{"compound": "W4SeTe7", "space_group": "P3m1", "method": "PBEsol", "remark": "doubtful", "mean electron effective mass [m_e]": 0.52}
{"compound": "PbGeSSe", "space_group": "Pmn2₁", "system": "under +1.5% shear between [001] and [100]", "method": "PBE", "mean electron effective mass [m_e]": 0.17}
{"compound": "TiSr₂N₂F₂", "space_group": "I4/mmm", "method": "PBE", "remark": "doubtful: the gap is so narrow that the bands may be inverted", "mean electron effective mass [m_e]": 0.16}
{"compound": "AlGaIn₂O₆", "space_group": "Cm", "system": "+1% equibiaxial strain in (001)", "method": "LAK", "mean electron effective mass [m_e]": 0.26}
{"compound": "TeMoO₆", "space_group": "P4/mbm", "method": "GLLB-SC", "remark": "doubtful", "mean electron effective mass [m_e]": 0.32}
{"compound": "Bi₂LaO₄Cl", "space_group": "P4/mmm", "method": "PBEsol", "mean electron effective mass [m_e]": 0.27}
{"compound": "AlAuAsI", "space_group": "R3m", "method": "PBEsol+D3(BJ)", "mean electron effective mass [m_e]": 0.12}
{"compound": "HfGeZr₂S₈", "space_group": "P-42m", "method": "PBE", "mean electron effective mass [m_e]": 0.37}